Calculated properties

Q: What does r2SCAN give for Nb3Ge/Si(111)?
A: The interface energy is 0.103 J/m².

Q: What does r2SCAN+rVV10 with HSE06 band edges give for the GaP(100)/ZnAs2(100) heterojunction?
A: The valence offset (film less substrate) is -0.835 eV and the conduction offset (film less substrate) is 0.497 eV.

Task: estimate the r2SCAN result for Lu/BeTe(110).
Answer: interface energy -0.918 J/m²

Q: What does r2SCAN give for AlHf2N (space group R-3m)?
A: The volume is 15.7 Å³/atom.

Task: estimate the r2SCAN+rVV10 with HSE06 band edges result for Ir(100)/single-layer WSi2N4 (remark: this method failed a lab check: a barrier's change between two contacts, against spectra).
Answer: electron barrier 1.87 eV and hole barrier 0.825 eV

Task: estimate the r2SCAN result for W3O7 (space group P3).
Answer: largest atomic moment 0.13 μB, magnetisation 0.06 T and size of the spin polarisation at Fermi level 70 %

Q: What does r2SCAN+rVV10 with HSE06 band edges give for the cubic ZrO2(111)/SiB3(110) heterojunction?
A: The valence offset (film less substrate) is -3.65 eV and the conduction offset (film less substrate) is -0.845 eV.

Q: What does r2SCAN+rVV10 give for Fm-3m CaF2(110) on P-4m2 Ga2AsP(100) [zincblende (110)]?
A: The work of separation is 0.872 J/m², the shortest distance across is 2.03 Å and the interface dipole is -2.10 eV.